First-principles data

tetragonal VAl$_{3}$ (space group I4/mmm), tI8 D0₂₂, stretched along [100] under uniaxial stress by r2SCAN (remark: run without spin, though a magnetic state lies lower at the highest stress; past the first instability in r2SCAN) -> stiffness of the softest long-wavelength acoustic mode at a tensile strain of 13.8% 20.7 GPa
OH adsorption on GaN(10$\bar{1}$0) bearing Ga–NH$_{2}$ and N–H terminations, one per top atom, coverage 1.01 per nm², reacted: its O on 1 Ga, H2N came loose from the slab, and in the surface 1 Ga-N bond opened by ωB97M-V//r2SCAN+rVV10 (remark: not checked against measurements; other products may be lower) -> ΔE$_{ads}$, reactive, from the gas phase (exothermic < 0) -1.25 eV
interstitial O in amorphous In-Ga-Zn oxide (In:Ga:Zn = 2:1:2), at a site where it rests at charge 0 as a peroxide ion, with O bonded to Zn at 1.94 Å, Zn at 1.95 Å, and O bonded to Ga at 1.90 Å, Zn at 2.10 Å, Fermi level at the conduction band minimum, against ½O2 by HISS (remark: a learned potential made the glass; not checked against measurements, and a related check on crystals missed; a single hole may be bound too weakly; one site in one model; includes a lasting rearrangement of the glass; a lower form of another sort isn't counted) -> formation energy in charge state -1 0.07 eV
a shorted capacitor of wurtzite Al0.67Sc0.33N (0001) between Pt(111) electrodes, 8 cation planes thick, ordered alloy with zigzag chains of the rarer cation, fcc Pt strained to fit the film, abrupt single-domain model, with Ti in place of the metal of the electrode's first plane at its top interface, polarized toward the top interface, at the interface that the polarization points away from by r2SCAN+rVV10 (remark: not checked against measurements; an electrode reconstructed) -> distance between the film's outermost cation plane and the first electrode plane 2.55 Å, intralayer buckling of the electrode's 1st layer 0.41 Å, area-normalized Bader charge of the adjacent half-electrode 0.00 e/nm², average Bader charge per N atom in the film's outermost N layer -1.84 e, max. height of film N above the film's terminating cation layer 0.48 Å
F-covered AlN(0001) (3 F per 4 topmost Al), surface Al atom (bonded to 3 N, and to Cl of the adsorbate; 1.7 Å below the adsorbate-free surface's top heavy atom) beside reacted SiMe3Cl (split into C3H9Si (on F) and Cl (on Al)), surface coverage 1.00 nm⁻² by PBEsol ΔSCF on r2SCAN+rVV10 geometries (remark: its lab check passed, but had no case like this; the slab has an unscreened polarization field; the slab's own field lowers the top's lines by roughly 0.55 eV against the substrate's; its calibration, in a metal, may not carry over; other products may be lower) -> Al 2p3/2 binding energy (referenced to the vacuum level of the adsorbate-free surface, calibrated to one measured line) 79.77 eV
hydroxylated α-quartz SiO$_{2}$(10$\bar{1}$0) with 7.6 vicinal silanol groups per nm², adsorbed atomic O, surface coverage 0.76 nm⁻² by r2SCAN on r2SCAN+rVV10 geometries (remark: at best metastable, as a reacted form is lower; a bond of the surface opens) -> E$_{vac}$(with adsorbate) − E$_{vac}$(without adsorbate) -0.03 eV
clean Cu(111), C atom (bonded to 3 H and O; one of 4 alike) of intact adsorbed Si(OMe)4, surface coverage 1.14 nm⁻² by PBEsol ΔSCF on r2SCAN+rVV10 geometries (remark: its lab check passed, but had no case like this; the hole is probably overscreened in this small cell) -> binding energy of the C 1s photoemission line (zero at the Fermi level, calibrated using one measured line) 286.79 eV
amorphous Ga-Zn mixed oxide with a molar Ga-to-Zn ratio of 2:1, Zn atom (neighbours O at 1.88, 1.90 and 1.92 Å; nearest metal Ga at 2.69 Å; 3.62 Å from the defect) at an O vacancy holding one H (charge 0; as H on metal; the missing O was bonded to 3 Ga; nearest metals Ga at 2.2 Å, Ga at 2.3 Å, Ga at 2.4 Å, Ga at 2.7 Å and Zn at 3.0 Å) by r2SCAN (remark: not checked against measurements; a learned potential made the glass; the isotropic part lacks core polarization; this form is never the stable one in HSE06) -> Fermi contact term a$_{iso}$ for ⁶⁷Zn 31.8 MHz, principal ⁶⁷Zn hyperfine coupling constant of smallest magnitude 23.9 MHz, principal ⁶⁷Zn hyperfine coupling constant of intermediate magnitude 27.1 MHz, ⁶⁷Zn hyperfine coupling A$_{zz}$ (largest-magnitude principal value) 44.5 MHz
additional magnesium atom in an amorphous SiOCN matrix containing 11% hydrogen, q = 0 e, averaged over the simulation cells by r2SCAN (remark: the glass is a bond-switching model) -> Bader charge of Mg at the start of migration 1.71 e, total magnetisation at the starting point of the migration path 0.0 Bohr magnetons, distance from Mg to its nearest atom at the start of migration 1.83 Å, strain energy of the glass in the initial state of migration 5.17 eV
cubic NiSi$_{2}$ (space group Fm$\bar{3}$m), randomly distributed substitutional Cu on Si sites, 18% of Si sites, equivalent to 12.1 per 100 total lattice sites, no thermal vibrations, isotropic average by LDA + Kubo-Greenwood on PBEsol geometries (remark: over 15% unsure, as the sampled cells differ) -> residual resistivity ρ$_{0}$ 43.6 micro-ohm cm, ρ$_{res}$/c (c = defect concentration) 3.6 μΩ cm per % of sites
amorphous In-Zn mixed oxide with a molar In-to-Zn ratio of 1:3, O atom (bonded to 2 In and 2 Zn; 3.30 Å from the defect) at interstitial H (charge +1; as a hydroxyl; nearest metals Zn at 2.3 Å, Zn at 2.4 Å, In at 2.6 Å, In at 2.8 Å and In at 2.9 Å) by r2SCAN (remark: such values missed their lab check; a learned potential made the glass) -> nuclear quadrupole coupling constant C_Q of ¹⁷O -2.83 MHz, quadrupole asymmetry parameter η 0.61
borophosphosilicate glass with three B and two P to 14 Si (modelled as Si28B6P4O75), reaction P=O + HCl → P(Cl)-OH of one molecule with one P=O bond, at one 1.45 Å bond picked as typical, with the attacked P bonded to O at 1.45, O at 1.57, O at 1.57 and O at 1.58 Å, and the double bond's O to 1 P by r2SCAN+rVV10 (remark: not checked against measurements; the glass is a bond-switching model) -> energy of the pre-reaction complex relative to the gas-phase molecule and the bare glass -0.59 eV